First-principles data

compound & method & remark & result \\
\hline
neodymium(0001) on top of ScAlCO(11-20) & r2SCAN+rVV10 & this method failed a lab check: work of separation & work per unit area to separate the interface into two free surfaces 2.20 J/m² \\
R-3m B13C2(0001) on P63/mmc Mg(0001) & r2SCAN+rVV10 & - & work per unit area to separate the interface into two free surfaces 2.68 J/m²; closest atomic contact across the interface 2.19 Å; contact potential difference Φ(B$_{13}$C$_{2}$) − Φ(Mg) 1.13 eV \\
Pm-3m ThRh3(111) on Fm-3m Cu(111), fit 2 & r2SCAN+rVV10 & - & work per unit area to separate the interface into two free surfaces 3.40 J/m²; closest atomic contact across the interface 2.46 Å; contact potential difference Φ(ThRh$_{3}$) − Φ(Cu) -0.978 eV \\
SrGa$_{4}$O$_{7}$(110) on top of barium peroxide (001) & r2SCAN+rVV10 & - & work per unit area to separate the interface into two free surfaces 1.09 J/m²; closest atomic contact across the interface 1.89 Å; interface dipole (ID) 1.02 eV \\